Relaxed structures from a DFT study of a Mo vacancy near the interface of amorphous HfO2 on monolayer MoS2

They can include metastable forms and reference structures, such as a clean host or a free molecule. Learned potentials proposed many of the starting structures, and made any amorphous part.

A periodic cell (H16Hf92Mo31O192S64, charge +1, net moment 1 μB), relaxed in HSE06+D3(BJ):
395
Lattice="12.6898 10.9897 0 -12.6898 10.9897 0 0 0 19.6023" pbc="T T T"
S -1.899 17.817 1.547
S -0.301 20.576 1.533
S 1.267 1.304 1.569
S -0.312 4.036 1.595
S 2.865 3.994 1.603
S -3.469 4.11 1.591
S 1.304 6.633 1.562
S -5.06 6.849 1.585
S 4.4 6.846 1.634
S -1.832 6.901 1.649
S 7.594 6.855 1.568
S -9.824 9.58 1.56
S -6.668 9.583 1.599
S 6.019 9.618 1.604
S 9.201 9.615 1.571
S -8.252 12.3 1.581
S -5.085 12.334 1.598
S 4.393 12.343 1.64
S 7.581 12.345 1.593
S 10.784 12.333 1.591
S -6.673 15.067 1.58
S -3.488 15.08 1.596
S -0.321 15.075 1.626
S 2.848 15.075 1.642
S 6.021 15.087 1.587
S 1.276 17.813 1.568
S 4.431 17.834 1.599
S -3.501 9.622 1.663
S -1.899 12.364 1.694
S 1.236 12.354 1.686
S -0.271 9.595 1.993
S 2.524 9.385 2.316
Mo -0.316 0.397 3.106
Mo 1.269 3.101 3.135
Mo -1.906 3.162 3.133
Mo 2.847 5.807 3.138
Mo -6.653 5.931 3.119
Mo -3.475 5.941 3.126
Mo -0.257 5.851 3.141
Mo 6.024 5.911 3.117
Mo -8.256 8.671 3.124
Mo -5.113 8.661 3.143
Mo 7.622 8.688 3.111
Mo -9.846 11.39 3.119
Mo -6.678 11.405 3.134
Mo 9.188 11.425 3.112
Mo -8.235 14.112 3.13
Mo -5.093 14.176 3.123
Mo 7.617 14.188 3.114
Mo -3.506 16.936 3.094
Mo -0.318 16.931 3.116
Mo 2.857 16.927 3.135
Mo -1.886 19.659 3.066
Mo 1.273 19.651 3.085
Mo 4.595 8.655 3.208
Mo -1.957 8.754 3.235
Mo 6.004 11.429 3.161
Mo -3.54 11.45 3.181
Mo -1.931 14.222 3.185
Mo 1.257 14.201 3.204
Mo 4.464 14.189 3.164
Mo -0.341 11.536 3.304
Mo 2.827 11.573 3.253
S 2.634 9.442 4.35
S 7.613 6.855 4.636
S -9.854 9.564 4.649
S 9.231 9.567 4.601
S -1.923 17.853 4.615
S -0.306 20.541 4.61
S 1.249 1.277 4.659
S -0.312 4.033 4.665
S 2.874 3.991 4.677
S -3.487 4.109 4.661
S 1.302 6.661 4.678
S -5.073 6.831 4.664
S -1.871 6.828 4.661
S 4.444 6.78 4.68
S -6.696 9.578 4.682
S -3.59 9.592 4.684
S 6.107 9.611 4.737
S -8.264 12.294 4.671
S 10.773 12.31 4.651
S -5.137 12.364 4.689
S -2.009 12.415 4.749
S 4.473 12.388 4.747
S 7.616 12.361 4.657
S -6.666 15.08 4.657
S -3.54 15.149 4.669
S 2.889 15.134 4.702
S 6.061 15.112 4.669
S -0.337 15.161 4.703
S 4.453 17.837 4.66
S 1.27 17.85 4.653
S 1.26 12.434 4.797
S -0.358 9.696 4.888
O -0.746 10.029 6.389
H -3.384 10.123 6.587
H 9.015 10.128 6.683
H -1.439 7.318 6.893
H -1.487 18.446 6.95
H -3.693 3.413 7.149
H -3.872 14.633 7.092
O -10.226 12.986 7.215
O -0.586 7.405 7.327
O -3.257 10.729 7.328
O 11.89 10.661 7.279
O 2.511 13.157 7.259
O -0.638 13.279 7.312
O -0.625 2.567 7.352
O 9.143 10.796 7.361
H 6.262 16.439 7.442
O -0.63 18.498 7.381
H 6.274 5.466 7.463
O -5.969 6.297 7.547
Hf 10.724 12.184 7.539
Hf -2.355 12.54 7.539
O 1.591 4.753 7.628
O 6.707 6.323 7.584
O 1.503 15.757 7.605
O 3.604 17.564 7.635
O 3.592 6.665 7.682
O -3.912 13.91 7.74
O -8.392 9.776 7.808
O 1.852 9.866 7.841
O 4.275 9.86 7.791
O -7.407 14.905 7.791
O 5.312 14.886 7.813
O -10.803 9.747 7.941
O 8.928 13.82 7.919
O -7.547 12.073 8.239
Hf 1.049 2.835 8.345
Hf 3.562 4.762 8.308
O -1.686 4.972 8.342
Hf -0.011 9.187 8.278
Hf -9.626 11.466 8.294
Hf 3.09 11.584 8.308
O 5.155 12.121 8.269
Hf 0.983 13.862 8.348
Hf 3.549 15.674 8.26
O -1.732 15.866 8.356
Hf -0.052 20.268 8.408
O -5.097 9.001 8.456
O 7.539 9.015 8.495
Hf 0.074 5.784 8.565
Hf -9.456 8.197 8.604
Hf 3.22 8.304 8.595
Hf -6.195 13.589 8.642
Hf 0.029 16.808 8.556
Hf 6.594 13.615 8.666
Hf -6.708 10.214 8.802
Hf 5.952 10.253 8.846
O 1.204 7.622 8.951
O 1.263 18.484 9.032
O -5.159 11.682 9.13
Hf -5.476 7.043 9.246
O 1.053 1.093 9.3
Hf 7.188 7.095 9.279
O -1.929 8.89 9.301
O 7.478 11.682 9.25
O -2.22 11.791 9.335
O 1.069 12.11 9.257
O -3.563 6.441 9.413
Hf -3.556 10.055 9.363
Hf 9.084 10.088 9.409
O 10.45 11.724 9.44
O -2.001 19.861 9.428
O -7.38 8.079 9.544
O -3.594 17.446 9.46
O 2.954 3.214 9.58
Hf -3.083 4.397 9.618
O 5.265 8.144 9.552
O 2.902 14.193 9.599
O -5.225 15.378 9.576
O 7.483 15.409 9.568
Hf -3.119 15.449 9.729
O 0.544 4.244 9.89
O 0.511 15.25 9.876
O 3.697 5.529 10.197
O 0.425 9.75 10.239
O 3.736 16.497 10.154
O -9.513 11.151 10.296
O 3.165 11.154 10.291
O -0.449 6.565 10.441
O -0.515 17.545 10.434
O 0.452 20.681 10.353
O -6.75 13.513 10.519
O 5.956 13.555 10.529
O -1.589 3.205 10.607
O -1.594 14.212 10.627
O 3 8.282 10.688
O -6.856 10.577 10.731
O 3.056 19.249 10.716
O -4.177 8.558 10.818
O 5.778 10.602 10.782
Hf -2.447 7.346 10.918
O 8.433 8.563 10.863
O -4.117 13.639 10.974
O 8.557 13.652 11.013
Hf -2.472 18.39 10.958
O -6.179 6.241 11.081
O 6.445 6.238 11.065
Hf 0.85 8.031 11.153
O -3.78 10.947 11.25
Hf -11.51 11.496 11.194
Hf 1.169 11.517 11.153
Hf 0.887 18.912 11.16
Hf 4.574 7.016 11.264
O 8.87 10.95 11.318
Hf -2.359 12.556 11.308
Hf 10.315 12.562 11.328
Hf 4.622 17.957 11.27
O -2.412 5.366 11.369
Hf -5.555 12.062 11.395
Hf 7.105 12.076 11.43
O -2.425 16.376 11.421
Hf 2.966 3.964 11.473
Hf 2.98 14.98 11.467
Hf -0.475 4.676 11.649
Hf -5.874 15.155 11.563
Hf 6.862 15.167 11.57
Hf -0.477 15.685 11.656
Hf -8.619 10.207 11.828
Hf 4.045 10.239 11.871
O 1.531 16.404 11.943
O 1.52 5.355 11.982
O 1.814 2.278 12.1
O -1.047 8.31 12.091
O 1.814 13.276 12.084
O -1.029 19.255 12.129
O -0.632 0.76 12.187
O -0.637 11.743 12.156
O -7.793 15.19 12.307
O 4.915 15.248 12.3
O 2.046 10.215 12.431
O -7.459 8.604 12.455
O 5.174 8.62 12.478
O -10.574 10.236 12.472
Hf -4.396 9.301 12.739
Hf 8.278 9.325 12.776
O -4.471 4.696 13.043
O -3.379 7.407 12.97
O 1.512 7.874 12.995
O -8.096 11.636 12.997
O 4.544 11.659 13.049
O -5.786 13.416 13.01
O 6.885 13.437 13.046
O -4.5 15.682 13.012
O -3.396 18.416 12.995
O 1.536 18.87 13.01
O 3.766 6.536 13.1
O -5.519 10.885 13.132
O 3.788 17.538 13.127
O 7.127 10.89 13.173
O -2.854 12.702 13.267
O 9.83 12.697 13.303
O -0.363 3.58 13.369
O -0.347 14.569 13.356
O 9.981 9.846 13.518
O -2.722 9.851 13.511
O -0.486 6.163 13.635
O -0.471 17.138 13.627
O 2.812 4.014 13.698
O 2.812 15.018 13.671
Hf 1.806 6.071 13.967
Hf -1.612 7.963 14.043
Hf 1.815 17.068 13.977
Hf 1.343 2.596 14.14
Hf -1.484 11.365 14.125
Hf 11.211 11.357 14.135
Hf 1.356 13.587 14.128
Hf -1.607 18.944 14.062
O -6.636 5.978 14.201
O 6.043 5.96 14.171
Hf 5.024 7.734 14.319
Hf -7.638 7.766 14.307
Hf -4.121 14.031 14.27
Hf 8.57 14.029 14.293
Hf -4.598 6.308 14.403
O -5.471 8.33 14.363
O 7.185 8.329 14.374
Hf 1.62 9.448 14.359
Hf -6.75 11.896 14.411
Hf -4.616 17.297 14.39
Hf 1.63 20.441 14.363
Hf 4.664 4.475 14.452
O -0.411 9.612 14.498
Hf 5.924 11.91 14.451
Hf 4.669 15.485 14.454
O -0.406 20.587 14.528
O 1.732 11.526 14.637
O -10.97 11.525 14.652
O -9.108 9.107 14.82
O 3.577 9.11 14.807
O -2.652 6.208 15.133
O -7.86 13.49 15.131
O 4.82 13.518 15.144
O -2.667 17.175 15.118
Hf -1.09 4.798 15.178
Hf -1.09 15.784 15.16
O -0.218 1.76 15.344
O 0.968 4.566 15.311
O 1.356 7.547 15.343
O -0.212 12.754 15.324
O 0.967 15.557 15.305
O 3.48 5.878 15.444
O -2.467 14.275 15.43
O 1.38 18.53 15.354
O -2.47 3.292 15.457
O -4.837 4.566 15.52
O -5.124 12.785 15.508
O 7.549 12.802 15.539
O -4.849 15.539 15.495
O 3.454 16.825 15.468
O -6.946 10.312 15.614
O 5.724 10.331 15.659
O -2.47 11.541 15.794
O 10.215 11.535 15.803
O -2.662 8.721 15.867
O 9.98 8.717 15.867
O 2.288 2.585 16.095
O 2.292 13.585 16.09
O -7.431 7.826 16.342
O 5.257 7.827 16.345
O -0.66 6.516 16.449
O -0.678 17.544 16.392
O -4.804 6.989 16.488
O 7.868 6.957 16.464
Hf -5.62 8.933 16.558
Hf 7.077 8.921 16.579
O -11.021 9.673 16.625
O 1.676 9.682 16.608
O -7.378 15.52 16.574
O 5.317 15.53 16.596
Hf -11.387 11.706 16.703
Hf 1.313 11.716 16.688
Hf -8.786 9.506 16.832
Hf 3.913 9.522 16.821
Hf -1.431 2.089 17.034
Hf -1.426 13.085 17.02
Hf -2.455 7.138 17.122
O -4.569 10.515 17.147
O 8.1 10.537 17.145
Hf -8.428 13.428 17.088
Hf 4.258 13.453 17.1
O -0.825 15.079 17.137
Hf -2.486 18.115 17.104
O -0.814 4.07 17.151
Hf 0.873 7.727 17.232
Hf 0.85 18.718 17.229
Hf 1.261 3.977 17.281
Hf -5.453 5.103 17.336
Hf -2.373 10.195 17.34
Hf 10.285 10.195 17.34
O -9.326 11.517 17.283
O 3.363 11.53 17.287
Hf 1.253 14.979 17.274
Hf -5.462 16.071 17.319
Hf 3.83 5.994 17.433
O -0.576 11.129 17.387
O 12.097 11.116 17.403
Hf 3.827 16.98 17.443
Hf -4.9 12.542 17.479
Hf 7.773 12.559 17.509
O 1.691 5.917 17.805
O 3.086 7.929 17.789
O 1.652 16.917 17.832
O 3.083 18.906 17.79
O -0.987 8.478 17.914
O -6.847 12.546 17.892
O 5.826 12.568 17.919
O -1.042 19.445 17.923
O 0.583 2.204 18
O 3.287 3.989 18.023
O 0.577 13.209 17.985
O 3.271 14.994 18.037
O -7.03 9.5 18.109
O 5.66 9.483 18.127
O -4.841 14.425 18.105
O 7.84 14.445 18.131
O -3.484 5.679 18.219
O 9.014 8.532 18.25
O -2.907 12.269 18.17
O 9.768 12.27 18.18
O -3.502 16.658 18.215
O -3.572 8.557 18.31
O -7 6.1 18.519
O 5.687 6.07 18.516
H -6.859 10.387 18.451
H 5.838 10.369 18.468
H -3.115 4.901 18.643
H -3.132 15.878 18.634
H -6.843 6.844 19.104
H 5.847 6.774 19.148
H 8.914 8.42 19.197
H -3.601 8.43 19.26

A periodic cell (H16Hf92Mo31O192S64, net moment 2 μB), relaxed in HSE06+D3(BJ):
395
Lattice="12.6898 10.9897 0 -12.6898 10.9897 0 0 0 19.6023" pbc="T T T"
S 1.19 1.485 1.545
S 1.146 6.831 1.521
S -5.15 7.03 1.519
S -1.963 6.99 1.518
S 7.497 7.03 1.53
S -9.906 9.772 1.518
S -6.76 9.789 1.538
S -3.591 9.822 1.515
S 9.131 9.795 1.539
S -8.336 12.505 1.538
S -5.165 12.538 1.545
S 7.563 12.539 1.539
S -6.764 15.278 1.545
S 5.973 15.278 1.536
S -1.991 17.993 1.516
S 1.191 18.002 1.518
S 4.353 18.025 1.538
S -0.381 20.757 1.503
S -0.409 4.165 1.552
S 2.762 4.21 1.567
S -3.542 4.254 1.559
S 4.264 7.078 1.593
S 5.996 9.827 1.562
S 2.917 9.876 1.551
S 1.224 12.534 1.57
S 10.72 12.502 1.573
S -1.991 12.568 1.557
S 4.406 12.575 1.552
S -3.578 15.272 1.557
S -0.398 15.262 1.555
S 2.774 15.273 1.556
S -0.05 9.609 2.08
Mo -2.091 8.833 3.05
Mo -5.178 8.867 3.05
Mo -1.962 19.83 3.035
Mo 1.198 19.831 3.044
Mo -0.385 0.571 3.087
Mo -1.984 3.324 3.12
Mo 1.185 3.286 3.106
Mo -0.392 6.001 3.051
Mo 2.709 6.021 3.117
Mo -6.732 6.126 3.06
Mo -3.568 6.103 3.063
Mo 5.908 6.131 3.076
Mo -8.33 8.859 3.069
Mo 7.545 8.858 3.066
Mo 4.392 8.973 3.084
Mo -9.916 11.58 3.083
Mo -6.751 11.601 3.078
Mo -3.574 11.621 3.082
Mo 9.126 11.603 3.089
Mo -0.42 11.736 3.103
Mo 2.855 11.681 3.126
Mo 5.992 11.65 3.094
Mo -8.321 14.32 3.085
Mo -5.174 14.373 3.08
Mo -1.999 14.386 3.113
Mo 1.198 14.37 3.107
Mo 4.392 14.399 3.084
Mo 7.552 14.364 3.082
Mo -3.596 17.11 3.067
Mo -0.397 17.101 3.065
Mo 2.78 17.106 3.072
S -0.104 9.605 4.139
S 1.186 1.462 4.634
S -0.392 4.225 4.641
S 2.791 4.192 4.637
S -3.571 4.293 4.632
S 1.205 6.865 4.621
S -5.154 7.042 4.591
S -1.972 7.004 4.579
S 7.504 7.036 4.605
S 4.3 7.078 4.598
S -9.919 9.746 4.607
S 9.146 9.732 4.565
S -6.749 9.767 4.614
S -3.604 9.76 4.58
S 6.006 9.81 4.631
S -8.326 12.494 4.625
S -5.177 12.535 4.614
S 1.204 12.54 4.645
S 7.56 12.546 4.637
S 10.707 12.47 4.643
S 4.433 12.604 4.639
S -6.76 15.293 4.614
S -3.601 15.304 4.63
S -0.396 15.305 4.632
S 2.799 15.297 4.629
S 5.974 15.31 4.612
S -1.998 18.017 4.583
S 1.197 18.017 4.6
S 4.373 18.023 4.603
S -0.377 20.705 4.579
S 2.913 9.915 4.656
S -2.025 12.546 4.656
H -3.704 10.128 6.692
H 9.018 10.134 6.679
H -1.426 7.426 6.946
H -1.418 18.429 6.943
H -3.669 3.406 7.144
O -0.802 10.602 7.143
H -3.635 14.371 7.143
O -10.207 13.01 7.219
O 2.494 13.027 7.217
O -0.626 2.573 7.335
O -0.556 7.51 7.343
O 11.893 10.668 7.268
O -0.614 13.535 7.314
O -3.54 10.788 7.368
O 9.153 10.793 7.364
H -6.386 16.411 7.449
H 6.303 16.412 7.442
O -0.552 18.509 7.351
Hf -1.936 12.147 7.534
O 1.601 4.756 7.623
O -5.956 6.284 7.551
O 6.734 6.282 7.558
Hf 10.725 12.19 7.553
O 1.592 15.755 7.612
O 3.633 17.604 7.643
O 3.64 6.607 7.66
O -8.39 9.793 7.822
O 4.302 9.794 7.829
O -7.363 14.86 7.804
O 5.326 14.868 7.8
O 1.894 9.78 7.945
O -3.704 13.782 7.906
O 8.958 13.802 7.906
O -10.793 9.775 7.955
O 5.169 12.074 8.249
Hf 1.042 2.85 8.337
Hf 3.597 4.72 8.298
O -1.686 5.009 8.334
Hf -9.602 11.499 8.316
Hf 3.089 11.5 8.3
O -7.521 12.069 8.256
Hf 1.044 13.846 8.327
Hf 3.594 15.716 8.285
O -1.682 15.989 8.324
Hf -0.041 9.285 8.372
Hf -0.04 20.279 8.401
O -5.129 8.977 8.482
O 7.562 8.983 8.481
Hf 0.097 5.819 8.558
Hf -9.449 8.223 8.626
Hf 3.239 8.227 8.619
Hf 0.093 16.811 8.557
Hf -6.101 13.569 8.662
Hf 6.584 13.576 8.662
Hf -6.718 10.21 8.846
Hf 5.974 10.216 8.844
O 1.271 7.531 9.04
O 1.28 18.508 9.052
O 1.05 1.11 9.299
Hf -5.487 7.045 9.256
Hf 7.207 7.054 9.257
O -5.193 11.652 9.253
O 7.493 11.66 9.253
O 1.044 12.099 9.278
O -3.589 6.421 9.436
O -1.984 8.828 9.391
Hf -3.584 10.046 9.406
Hf 9.105 10.054 9.406
O -2.181 11.667 9.431
O 10.465 11.699 9.447
O -3.587 17.405 9.434
O -1.986 19.825 9.405
O 2.957 3.196 9.592
Hf -3.072 4.399 9.604
O -7.393 8.078 9.565
O 5.3 8.082 9.566
O 2.954 14.196 9.583
O -5.192 15.343 9.56
Hf -3.069 15.379 9.595
O 7.491 15.357 9.566
O 0.542 4.25 9.872
O 0.547 15.241 9.871
O 3.722 5.515 10.188
O 3.72 16.516 10.174
O 0.429 9.717 10.331
O -9.523 11.153 10.32
O 3.164 11.16 10.309
O -0.474 6.542 10.449
O -0.486 17.527 10.444
O 0.438 20.693 10.353
O -6.732 13.513 10.527
O 5.953 13.519 10.526
O -1.585 3.184 10.587
O -1.58 14.167 10.576
O 3.054 8.278 10.732
O 3.056 19.266 10.744
O -6.899 10.558 10.777
O 5.787 10.564 10.776
Hf -2.462 7.34 10.931
O -4.23 8.53 10.851
O 8.454 8.529 10.85
Hf -2.469 18.326 10.933
O -4.128 13.61 11.028
O 8.554 13.619 11.035
O -6.198 6.207 11.073
O 6.491 6.2 11.067
Hf 0.873 7.964 11.162
Hf -11.517 11.501 11.189
Hf 1.173 11.507 11.173
Hf 0.876 18.929 11.17
Hf 4.622 6.976 11.278
O -3.801 10.918 11.308
O 8.879 10.918 11.315
Hf -2.374 12.539 11.316
Hf 10.31 12.548 11.328
Hf 4.62 17.962 11.286
O -2.416 5.338 11.37
Hf -5.578 12.038 11.427
Hf 7.107 12.042 11.428
O -2.418 16.318 11.367
Hf 2.983 3.964 11.472
Hf 2.971 14.966 11.461
Hf -0.476 4.662 11.629
Hf -5.825 15.131 11.558
Hf 6.86 15.136 11.56
Hf -0.48 15.648 11.623
Hf -8.646 10.191 11.861
Hf 4.041 10.193 11.853
O 1.527 5.363 11.971
O 1.522 16.378 11.96
O 1.812 2.279 12.101
O -1.041 8.261 12.117
O 1.809 13.276 12.089
O -1.042 19.239 12.12
O -0.636 0.756 12.196
O -0.631 11.746 12.191
O -7.771 15.197 12.307
O 4.907 15.212 12.297
O -7.47 8.59 12.485
O 5.213 8.592 12.484
O -10.61 10.227 12.482
O 2.069 10.222 12.464
Hf -4.402 9.289 12.763
Hf 8.282 9.291 12.762
O -4.482 4.673 13.041
O -3.389 7.391 12.991
O 1.533 7.862 13.01
O -8.122 11.615 13.042
O 4.556 11.611 13.044
O -5.802 13.404 13.046
O 6.878 13.408 13.048
O -4.48 15.661 13.041
O -3.395 18.38 12.989
O 1.532 18.856 13.02
O 3.78 6.518 13.118
O 3.78 17.512 13.129
O -5.539 10.861 13.173
O 7.142 10.863 13.174
O -2.854 12.677 13.297
O 9.826 12.673 13.307
O -0.361 3.572 13.364
O -0.357 14.565 13.36
O -2.714 9.825 13.526
O 9.973 9.823 13.525
O -0.473 6.146 13.648
O 2.816 4.002 13.692
O 2.806 15 13.681
O -0.472 17.137 13.654
Hf 1.811 6.057 13.973
Hf -1.607 7.939 14.05
Hf 1.804 17.049 13.977
Hf 1.341 2.585 14.137
Hf -1.482 11.34 14.13
Hf 11.204 11.338 14.135
Hf 1.342 13.576 14.131
Hf -1.613 18.929 14.05
O 6.05 5.949 14.193
O -6.64 5.951 14.196
Hf -7.651 7.732 14.325
Hf 5.033 7.726 14.324
Hf -4.122 14.005 14.283
Hf 8.563 14.005 14.286
Hf 4.671 4.461 14.447
Hf -4.605 6.285 14.402
O -5.484 8.31 14.384
O 7.201 8.311 14.383
Hf 1.626 9.435 14.367
Hf -6.761 11.881 14.439
Hf 5.922 11.882 14.439
Hf 4.663 15.458 14.443
Hf -4.608 17.275 14.402
Hf 1.623 20.426 14.375
O -0.407 9.584 14.523
O -0.411 20.571 14.526
O -10.968 11.512 14.664
O 1.723 11.513 14.652
O -9.111 9.09 14.829
O 3.581 9.093 14.825
O -2.657 6.181 15.136
O -7.866 13.486 15.146
O 4.819 13.493 15.138
O -2.659 17.172 15.135
Hf -1.09 4.779 15.168
Hf -1.092 15.771 15.17
O -0.22 1.747 15.341
O 0.967 4.546 15.311
O -0.217 12.737 15.338
O 0.964 15.538 15.313
O 1.372 7.526 15.356
O 1.372 18.513 15.365
O -2.473 3.273 15.451
O -4.841 4.537 15.518
O 3.473 5.839 15.456
O -5.132 12.774 15.537
O 7.551 12.776 15.538
O -2.47 14.261 15.45
O -4.843 15.525 15.518
O 3.461 16.819 15.465
O -6.958 10.303 15.657
O 5.731 10.31 15.665
O -2.469 11.518 15.808
O 10.215 11.518 15.81
O -2.689 8.705 15.882
O 9.989 8.706 15.883
O 2.287 2.573 16.101
O 2.286 13.567 16.095
O 5.263 7.808 16.349
O -0.664 6.517 16.435
O -7.429 7.806 16.352
O -0.667 17.501 16.44
O 7.873 6.949 16.483
O -4.814 6.951 16.483
Hf -5.609 8.906 16.569
Hf 7.081 8.907 16.57
O -11.019 9.662 16.632
O 1.672 9.665 16.625
O -7.377 15.504 16.597
O 5.314 15.504 16.595
Hf -11.385 11.695 16.707
Hf 1.31 11.697 16.698
Hf -8.779 9.497 16.837
Hf 3.914 9.501 16.837
Hf -1.434 2.077 17.028
Hf -1.431 13.065 17.026
O -0.822 4.064 17.147
Hf -2.466 7.113 17.116
Hf -8.433 13.424 17.1
Hf 4.258 13.43 17.095
O -0.823 15.051 17.15
Hf -2.471 18.104 17.116
Hf 0.868 7.711 17.237
O -4.581 10.509 17.165
O 8.105 10.511 17.172
Hf 0.861 18.699 17.241
Hf 1.254 3.966 17.28
Hf -5.463 5.075 17.329
Hf -2.391 10.178 17.347
O -9.328 11.506 17.296
O 3.364 11.511 17.283
Hf 1.253 14.958 17.28
Hf -5.466 16.066 17.33
Hf 3.826 5.974 17.438
Hf 10.295 10.18 17.353
O -0.586 11.109 17.412
O 12.101 11.108 17.408
Hf 3.826 16.962 17.441
Hf -4.914 12.536 17.503
Hf 7.773 12.536 17.504
O 1.675 5.901 17.821
O 3.083 7.902 17.781
O 1.667 16.892 17.846
O 3.084 18.891 17.792
O -1.011 8.455 17.938
O -6.859 12.543 17.917
O 5.828 12.554 17.918
O -1.017 19.441 17.927
O 0.575 2.199 18.001
O 3.277 3.976 18.04
O 0.58 13.188 17.998
O 3.276 14.969 18.037
O -7.021 9.444 18.129
O 5.67 9.432 18.135
O -4.852 14.422 18.131
O 7.842 14.424 18.131
O -3.492 5.66 18.221
O -2.917 12.258 18.183
O 9.77 12.261 18.182
O -3.494 16.646 18.218
O -3.629 8.518 18.285
O 9.057 8.518 18.286
O -7.006 6.089 18.518
O 5.676 6.089 18.526
H -6.839 10.318 18.495
H 5.853 10.297 18.52
H -3.125 4.871 18.624
H -3.123 15.857 18.618
H -6.844 6.871 19.051
H 5.834 6.868 19.064
H -3.729 8.34 19.22
H 8.961 8.368 19.227
